Task: estimate the r2SCAN+D3(BJ) result for C10H8As3O6Ta in C2.
Answer: average distance from the Ta site to its 2 nearest neighbors 1.770 Å